DFT results

Compound & Symmetry & Case & Theory & Remark & Result \\
\hline
orthorhombic FePCl & Pmn2_1, no. 31 & (100) slab, 8.3 Å thick layer & GGA-PBE & doubtful & mean nearest-neighbor separation 2.136 Å; film thickness measured between the outermost atomic centers 6.912 Å; minimum nearest-neighbour distance 2.043 Å \\
tetragonal intermetallic BaAl4 & I4/mmm, no. 139 & (100) slab, 9.2 Å thick layer & GGA-PBE & - & mean nearest-neighbor separation 2.864 Å; film thickness measured between the outermost atomic centers 7.134 Å; minimum nearest-neighbour distance 2.676 Å \\
monoclinic PtSSe & P2_1/m, no. 11 & isolated sheet, 3-layer stack & PBE+D3(BJ) & - & mean nearest-neighbor separation 2.432 Å; height difference Δz between the highest and lowest atoms 12.37 Å; average interlayer spacing 4.873 Å \\
hexagonal gallium selenide (GaSe) & P6_3/mmc, no. 194 & (10-10) slab, 13.1 Å thick layer & GGA-PBE & - & mean nearest-neighbor separation 2.709 Å; film thickness measured between the outermost atomic centers 12.04 Å; minimum nearest-neighbour distance 2.649 Å \\
HfTiO4 & I-4m2 & (100) surface, 3.9 Å film & GGA-PBE & - & mean nearest-neighbor separation 1.904 Å; film thickness measured between the outermost atomic centers 3.247 Å; minimum nearest-neighbour distance 1.789 Å \\
rhombohedral gallium vanadium carbide (GaVC2) & R3m, no. 160 & (11-20) slab, 9.9 Å thick layer & GGA-PBEsol & - & mean nearest-neighbor separation 1.883 Å; film thickness measured between the outermost atomic centers 8.366 Å; minimum nearest-neighbour distance 1.774 Å \\
orthorhombic scandium cobalt carbide (Sc3CoC4) & Immm, no. 71 & (100) slab, 8.4 Å thick layer & LDA & - & mean nearest-neighbor separation 1.817 Å; film thickness measured between the outermost atomic centers 6.676 Å; minimum nearest-neighbour distance 1.340 Å \\
TiTaSiGe & Pmn21 & (100) surface, 7.0 Å film & GGA-PBE & - & mean nearest-neighbor separation 2.522 Å; film thickness measured between the outermost atomic centers 5.665 Å; minimum nearest-neighbour distance 2.479 Å \\
TaW2Si6 & Fmmm & (001) surface, 20.7 Å film & GGA-PBE & - & mean nearest-neighbor separation 2.602 Å; film thickness measured between the outermost atomic centers 18.56 Å; minimum nearest-neighbour distance 2.518 Å \\
cubic barium fluoride & - & (111) slab, 18.0 Å thick layer & GGA-PBE & - & mean nearest-neighbor separation 2.691 Å; film thickness measured between the outermost atomic centers 16.09 Å; minimum nearest-neighbour distance 2.674 Å \\
InAl2P3 & - & (010) film, about 12 Å thick ({110} on the underlying cubic axes), with N for the outermost P & GGA-PBE & - & mean nearest-neighbor separation 2.233 Å; height difference Δz between the highest and lowest atoms 8.900 Å; substituent–host NN distance in the slab 2.040 Å \\
KNaGeF6 & F-43m & (110) surface, 8.8 Å film & GGA-PBE & - & mean nearest-neighbor separation 1.976 Å; film thickness measured between the outermost atomic centers 8.412 Å; minimum nearest-neighbour distance 1.794 Å \\